Calculations on Mg₂CdO₃ [P2/m] with GGA-PBEsol yield a volume of 10.8 Å³/atom. Calculations on GaAl2As3 [P3m1] (+3.6% biaxial strain in the (0001) plane) with optB88-vdW yield a calculated band gap of 0.48 eV. Calculations on Co₁₀NiPtAl₄ [Imm2] (uniaxial [100] strain of -1.5%) with GGA-PBEsol yield a longest distance from Ni to its first shell of neighbours of 2.558 Å and a mean transverse strain of 0.515 %. Calculations on LaZrAs₂ [R3̄m] with GGA-PBEsol yield a density of states within about 0.2 eV of the Fermi level of 0.443 states/eV per atom and a mean Fermi velocity of 5.500 10⁵ m/s.